Calculations on gaseous GeF2Br2 (name: dibromodifluorogermane) with binary-encounter-Bethe (BEB) theory on Hartree-Fock orbitals with an ωB97M-V threshold (remark: this method missed its lab check) yield a maximum total electron ionization cross section σ_max of 11.0 Å².

With binary-encounter-Bethe (BEB) theory on G0W0 levels//ωB97X-D3(BJ), we obtain for gaseous MoMe2 (name: dimethylmolybdenum) (remark: not checked against measurements) a maximum total electron ionization cross section σ_max of 14.1 Å² and an electron impact energy at maximum σ_ion of 65 eV.

With binary-encounter-Bethe (BEB) theory on Hartree-Fock orbitals with an ωB97M-V threshold, we obtain for gaseous Te(iPr)2 (name: diisopropyltellurium) (remark: this method missed its lab check) a maximum total electron ionization cross section σ_max of 21.6 Å².

With binary-encounter-Bethe (BEB) theory on G0W0 levels//ωB97X-D3(BJ), we obtain for gaseous AsH(NMe2) (name: (dimethylamido)hydridoarsenic) (remark: this method missed its lab check) a maximum total electron ionization cross section σ_max of 13.2 Å².